Calculated properties

According to GGA-PBEsol, Hf₂NbV₅S₁₂ (P1, triclinic) has an isotropic aggregate VS of 2.876 km s⁻¹ and a Debye temperature from elastic wave velocities of 357.4 K.

At the GGA-PBEsol level, Cs₂AuCl (Cmcm, orthorhombic) shows an isotropic aggregate VS of 1.110 km s⁻¹ and a Debye temperature from elastic wave velocities of 107.8 K.

According to PET-OMAD-S (machine-learned potential), NaLi5Cl3Br3 (P1) has an isotropic aggregate VS of 1.510 km s⁻¹ and a Debye temperature from elastic wave velocities of 177.0 K.

According to MACE-MPA-0 (machine-learned potential), Sc₂Pt₄ZnCd (Cmmm, orthorhombic) has an isotropic aggregate VS of 2.104 km s⁻¹ and a Debye temperature from elastic wave velocities of 274.6 K.

At the PET-OMat-S (machine-learned potential) level, CsRbLi₂BrCl₃ (Cm, monoclinic) shows an isotropic aggregate VS of 1.738 km s⁻¹ and a Debye temperature from elastic wave velocities of 184.1 K.

According to HSE12, GaVO₄ (C2/m, monoclinic) has an isotropic aggregate VS of 3.694 km s⁻¹ and a Debye temperature from elastic wave velocities of 549.1 K.

At the GGA-PBEsol level, Sc4AsP2Bi (P2/m) shows an isotropic aggregate VS of 3.022 km s⁻¹ and a Debye temperature from elastic wave velocities of 366.6 K.

According to r²SCAN, BaCa₃MgTe₅ (Cm, monoclinic) has an isotropic aggregate VS of 2.135 km s⁻¹ and a Debye temperature from elastic wave velocities of 218.8 K.

At the r²SCAN level, HfTaRh₂ (P1̄, triclinic) shows an isotropic aggregate VS of 1.916 km s⁻¹ and a Debye temperature from elastic wave velocities of 251.5 K.

According to r²SCAN, In3Ga2P3As2 (R3m) has an isotropic aggregate VS of 2.734 km s⁻¹ and a Debye temperature from elastic wave velocities of 311.6 K.

According to GGA-PBEsol, VCu2 (Immm) has an isotropic aggregate VS of 2.521 km s⁻¹ and a Debye temperature from elastic wave velocities of 371.5 K.

At the GGA-PBEsol level, InPbI2Br (Cm) shows an isotropic aggregate VS of 1.018 km s⁻¹ and a Debye temperature from elastic wave velocities of 99.52 K.

According to GGA-PBEsol, Gd3CuO6 (P-1) has an isotropic aggregate VS of 2.662 km s⁻¹ and a Debye temperature from elastic wave velocities of 376.4 K.

According to MACE-MPA-0 (machine-learned potential), K₂Rb₂SeTe (R3m, rhombohedral) has an isotropic aggregate VS of 1.567 km s⁻¹ and a Debye temperature from elastic wave velocities of 145.0 K.

At the GGA-PBEsol level, Ba₂Sr₂AsSbBr₂ (P2/m, monoclinic) shows an isotropic aggregate VS of 1.821 km s⁻¹ and a Debye temperature from elastic wave velocities of 181.3 K.

According to GGA-PBEsol, InGa2Al2As5 (R3m) has an isotropic aggregate VS of 2.800 km s⁻¹ and a Debye temperature from elastic wave velocities of 322.3 K.

At the SevenNet-l3i5 (machine-learned potential) level, Y₂Mn₄SnSi₃ (Amm2, orthorhombic) shows an isotropic aggregate VS of 2.935 km s⁻¹ and a Debye temperature from elastic wave velocities of 381.1 K.

At the GGA-PBEsol level, InGa₄N₅ (R3m, rhombohedral) shows an isotropic aggregate VS of 3.732 km s⁻¹ and a Debye temperature from elastic wave velocities of 538.4 K.

According to GGA-PBEsol, LaAlSe2 (P21/m) has an isotropic aggregate VS of 2.635 km s⁻¹ and a Debye temperature from elastic wave velocities of 304.0 K.

According to MACE-MPA-0 (machine-learned potential), MgZn₃O₂S₂ (C2, monoclinic) has an isotropic aggregate VS of 2.696 km s⁻¹ and a Debye temperature from elastic wave velocities of 357.0 K.

According to r²SCAN, VRh (Cmmm, orthorhombic) has an isotropic aggregate VS of 3.191 km s⁻¹ and a Debye temperature from elastic wave velocities of 448.1 K.

At the Stillinger-Weber (force field) level, Hg₃Zn₃Se₂S₂Te₂ (Cm, monoclinic) shows an isotropic aggregate VS of 1.918 km s⁻¹ and a Debye temperature from elastic wave velocities of 215.6 K.

According to GGA-PBEsol, SrCa₂PbTeSe₃ (Pm, monoclinic) has an isotropic aggregate VS of 2.275 km s⁻¹ and a Debye temperature from elastic wave velocities of 245.6 K.

According to GGA-PBEsol, In₂Al₄P₃As₃ (P3m1, trigonal) has an isotropic aggregate VS of 3.051 km s⁻¹ and a Debye temperature from elastic wave velocities of 354.9 K.

At the HSE level, TaZr2Mn (Immm) shows an isotropic aggregate VS of 2.617 km s⁻¹ and a Debye temperature from elastic wave velocities of 330.6 K.

At the DFT-LDA level, La₂YAlN (P4/mmm, tetragonal) shows an isotropic aggregate VS of 2.949 km s⁻¹ and a Debye temperature from elastic wave velocities of 340.1 K.

According to GGA-PBEsol, La₂YInN (P4/mmm, tetragonal) has an isotropic aggregate VS of 2.729 km s⁻¹ and a Debye temperature from elastic wave velocities of 309.6 K.

At the GGA-PBEsol level, RuPtAl₂ (Pmmm, orthorhombic) shows an isotropic aggregate VS of 3.046 km s⁻¹ and a Debye temperature from elastic wave velocities of 424.4 K.

According to MACE-MPA-0 (machine-learned potential), GaPOSeS₂ (P1, triclinic) has an isotropic aggregate VS of 2.143 km s⁻¹ and a Debye temperature from elastic wave velocities of 247.7 K.

According to MACE-MPA-0 (machine-learned potential), Ba4B2O6BrCl (P3m1) has an isotropic aggregate VS of 2.080 km s⁻¹ and a Debye temperature from elastic wave velocities of 249.6 K.

According to SevenNet-l3i5 (machine-learned potential), CsKPdI3Cl (Pm) has an isotropic aggregate VS of 1.015 km s⁻¹ and a Debye temperature from elastic wave velocities of 94.47 K.

At the HSE level, In3BAs3Sb (Pmm2) shows an isotropic aggregate VS of 2.231 km s⁻¹ and a Debye temperature from elastic wave velocities of 252.1 K.